Computed values

At the r²SCAN+rVV10 with HSE06 band edges level, the ScN (100) [Fm-3m]/CaI<sub>2</sub> (0001) [P-3m1] interface shows a band offset VBM(film) − VBM(substrate) of 2.70 eV and a band offset CBM(film) − CBM(substrate) of -0.65 eV. According to r²SCAN+rVV10, Ni<sub>3</sub>Ge (111) [Pm-3m]/ZrSe<sub>2</sub> (0001) [P-3m1] (remark: this method failed a lab check: work of separation) has an interfacial work of separation of 0.96 J/m^2. According to dielectric-dependent PBE0, a 4H-SiC channel with an amorphous Sm<sub>0.8</sub>Zr<sub>0.2</sub>O<sub>1.16</sub>N<sub>0.29</sub> dielectric (remark: a learned potential made the glass; 4f levels left out) has a calculated insulator bandgap E<sub>g</sub> of 4.072 eV. At the DFT-r2SCAN level, ScAs on InP(001) shows an energy per unit interface area of 0.47 J/m^2. At the r²SCAN+rVV10 level, the Pt (111)–SrMoO<sub>4</sub> (001) (scheelite structure) interface shows an interfacial distance of 2.17 Å. According to dielectric-dependent PBE0, amorphous Ti0.7Si0.3O1.22N0.52 on Ge (remark: a learned potential made the glass; this method failed its lab check) has a calculated insulator bandgap E<sub>g</sub> of 3.910 eV. According to r²SCAN+rVV10, the Pd (111)–Ta<sub>3</sub>N<sub>5</sub> (011) (pseudobrookite structure) interface (remark: this method failed its lab check) has an interfacial work of separation of 1.92 J/m^2, a min(W<sub>sep</sub>, 2γ_metal) of 1.92 J/m^2 and a wetting angle θ of 89 degrees. At the r²SCAN+rVV10 with HSE06 band edges level, the Ni (111)–ZrO<sub>2</sub> (001) (baddeleyite structure) interface shows an n-type barrier height of 1.43 eV. When Ni on ZrO2 is measured, the Schottky barrier for electrons is 3.2 eV (ALD film on (100) Si, internal photoemission).